Calculations on MoO(NH)Cl/β-Mo$_{2}$N(001) (mixed Mo/N termination) with r²SCAN+rVV10//rev-vdW-DF2 (remark: the same calculation in rev-vdW-DF2 missed its lab check) yield a formation energy with Mo(s), HCl(g), NH$_{3}$(g), H$_{2}$O(g) and H$_{2}$(g) as reference species of -3.04 eV.

With transition-state theory on r²SCAN+rVV10, we obtain for MoO2Cl2 adsorbed on a full inhibitor layer of butylphosphonic acid (bound by BuPO3H2 → PC4H10O3* + ½ H2; 5.4 per nm²), less one molecule per cell, on bare Cu(111) (1.48 nm² cell, gas at 10 Pa) (remark: not checked against measurements; the reference layer relaxed to a lower form; with estimated vibrations) a common logarithm of the fraction of sites occupied by the intact molecule at equilibrium at 400 °C, disregarding reactions of -9.3.

With HSE06-D3(BJ)//r²SCAN+rVV10, we obtain for the reaction Mo(MeCp)(CO)2(NO) → Mo(CO)2(NO)* + MeCp* (Mo(MeCp)(CO)2(NO) = dicarbonyl(methylcyclopentadienyl)(nitrosyl)molybdenum) on Cu2O(100) with 5.6 bridging OH per nm² (a model of copper's native oxide) (1.43 nm² cell) (remark: r2SCAN+rVV10 missed its lab check on barriers) an activation energy from the adsorbed state of 1.89 eV and an apparent barrier (transition state vs. separated reactants) of 0.86 eV.

Calculations on HfCl$_{4}$/anatase-TiO$_{2}$(101), clean surface (molecular adsorption, coverage 0.86 nm⁻²) with r²SCAN+rVV10 yield a shortest bond from adsorbate Hf to surface O of 2.07 Å, a shortest bond from adsorbate Cl to surface Ti of 2.48 Å and a largest Δd(Hf-Cl) on adsorption of 0.265 Å.

With r²SCAN on HSE06 geometries, we obtain for O$_{\mathrm{i}}$ in beta-silicon nitride in P6$_{3}$/m (charge +1, spin 1/2, about C1 symmetry, nucleus: N with 1 O at 1.30 Å and 2 Si at 1.80 Å, with the most spin) an e²Qq/h (¹⁴N) of 4.63 MHz and a Voronoi spin population of the atom of 0.539 electrons.

Calculations on an O atom (bonded to 1 In and 2 Ga; 3.51 Å from the defect) at an O vacancy (charge 0; the missing O was bonded to 3 In and 1 Ga; nearest metals Ga at 1.8 Å, In at 1.8 Å, In at 2.2 Å, In at 2.5 Å and Ga at 3.3 Å) in amorphous In-Ga-O with In:Ga = 1:1 with r²SCAN (remark: such values missed their lab check; a learned potential made the glass) yield a NQCC C_Q for ¹⁷O of 5.62 MHz and a η$_{Q}$ of 0.05.

Calculations on a Hf atom (in Cl3Hf; bonded to 3 Cl, and to 4 Si and 3 Co of the surface) of reacted HfCl4 (split into Cl3Hf (on Co and Si) and Cl (on Co and Si)) on clean Si-Co-Si trilayer-terminated CoSi$_{2}$(111) (θ = 0.91 nm⁻²) with r²SCAN+rVV10 (remark: other products may be lower) yield a vertical distance above the highest heavy atom of the adsorbate-free surface of 1.5 Å.

With HISS, we obtain for one F atom replacing one O atom in amorphous In-Zn oxide (In:Zn atomic ratio 5:1) (O site, first coordination shell in the undefected structure: 3 In at 2.06, 2.13, 2.24 Å) (remark: a learned potential made the glass; not checked against measurements; one site in one model) a transition level ε(-/+) measured down from the CBM of -1.41 eV.